Simulation summary

DFT-r2SCAN gives orthorhombic N3 Sc2 Ta1 (space group Pnma, no. 62) a Sc 3d PDOS at E_F (states/eV/Sc atom) of 0.24, a Ta 5d PDOS at E_F (states/eV/Ta atom) of 0.67 and a N 2p PDOS at E_F (states/eV/N atom) of 0.096. DFT-r2SCAN predicts that monoclinic Ga4 In7 Sr3 (space group C2/m, no. 12) has a plasma frequency of 4.07 eV, an rms band velocity at the Fermi level of 6.98 ×10⁵ m/s, a ρ_0 × λ of 22.5 ×10⁻¹⁶ Ω m², a smallest principal plasma frequency of 3.41 eV, a plasma frequency along the direction where it is highest of 4.46 eV and a product of bulk resistivity and mean free path (ρ_0λ) along the optimal axis of 18.7 ×10⁻¹⁶ Ω m². DFT-r2SCAN gives rhombohedral Rh8 Sr1 Y3 (space group R3m, no. 160) an energy width ΔE of the hyperbolic window of 0.00 eV and a mean interband ε″ (800–2500 nm) of 56. r2SCAN+rVV10 predicts that Sr3Bi4 (space group Cmcm) has a mean atomic volume of 35.5 Å³ per atom. r2SCAN+rVV10 shifted to the HSE06 gap predicts that Ge(NH2)2F2 (space group C2/m) has a static refractive index n(0) of 1.63, an ε_∞ of 2.67, an index of refraction n for 589 nm light of 1.65, a birefringence Δn at long wavelengths of 0.066, a birefringence value (Δn) at λ = 589 nm of 0.073 and an Abbe's number of 69. r2SCAN+rVV10 shifted to the HSE06 gap predicts that monoclinic Ac2 Pu1 Se6 Tl3 (space group C2/m, no. 12) has a static refractive index n(0) of 2.47, an ε_∞ of 6.10, an index of refraction n for 589 nm light of 2.61, a birefringence Δn at long wavelengths of 0.033, a birefringence value (Δn) at λ = 589 nm of 0.055 and an absorption threshold for vertical transitions at α = 1 μm⁻¹ of 2.91 eV. DFT-r2SCAN gives hexagonal Al3 Ni1 Ru2 U3 (space group P-62m, no. 189) a C11 of 191 GPa, a C12 of 85.3 GPa, a C13 of 108 GPa, a C33 of 215 GPa and a C44 of 62.0 GPa. DFT-r2SCAN predicts that hexagonal Al3 Cu1 Sn2 Y3 (space group P-62m, no. 189) has a C_abs/V of a small sphere in water (400–700 nm) of 13 μm²/μm³ and a C_abs/V of a small sphere in water (700–1350 nm) of 3.8 μm²/μm³.